First-principles data

AuAg9In2 in Cmmm, no. 65 by GGA-PBE (remark: doubtful: it includes the strain energy of another functional's geometry) -> formation energy per atom -0.04 eV per atom
PbSn2SSe2 in P3m1, no. 156 by MACE-MPA-0 (machine-learned potential) -> formation energy per atom -0.47 eV per atom
TaSSe in P21/m, sheet, 1 layer by rev-vdW-DF2 (remark: doubtful: it includes the strain energy of another functional's geometry) -> formation energy per atom -0.94 eV per atom
InGaN2 in Pmc2_1, no. 26 by SevenNet-0 (machine-learned potential) -> formation energy per atom -0.19 eV per atom
PtAgCuZn in Pmm2, no. 25 by r2SCAN+D3(BJ)-ATM+SOC (remark: doubtful: it includes the strain energy of another functional's geometry) -> formation energy per atom -0.11 eV per atom
tetragonal ZrOS in P4/nmm by r2SCAN meta-GGA -> formation energy per atom -2.79 eV per atom
Zr2TaTiSi8 in Cm, no. 8 by GGA-PBE -> formation energy per atom -0.53 eV per atom
MoIr in P-6m2, no. 187 by GGA-PBEsol -> formation energy per atom -0.22 eV per atom
Co3NiH4 in Pm-3m, no. 221 by GGA-PBEsol -> formation energy per atom -0.05 eV per atom
Cs3RbCl2Br2 in I4/mmm, no. 139 by GGA-PBE -> formation energy per atom -1.93 eV per atom
Fe2CoNiB2 in Cm by revPBE (remark: doubtful: it includes the strain energy of another functional's geometry) -> formation energy per atom -0.21 eV per atom
NaAlSi2O6 jadeite by r2SCAN+rVV10 (remark: doubtful: it includes the strain energy of another functional's geometry) -> formation energy per atom -3.09 eV per atom; vs observed: formation enthalpy -3030.9 kJ/mol (jadeite, 298 K)
WMoGe2Si2 in P4mm, no. 99 by GGA-PBE (remark: doubtful: it includes the strain energy of another functional's geometry) -> formation energy per atom -0.19 eV per atom
HfZrTi3N5 in Imm2 by RPBE -> formation energy per atom -1.72 eV per atom
MoReS4 in Cm, no. 8, nanosheet, 1 layer by PET-OMAD-S (machine-learned potential) (remark: doubtful: it includes the strain energy of another functional's geometry) -> formation energy per atom -0.68 eV per atom
iridium ditelluride in C2/m, no. 12 by GGA-PBEsol (remark: doubtful: it includes the strain energy of another functional's geometry) -> formation energy per atom -0.23 eV per atom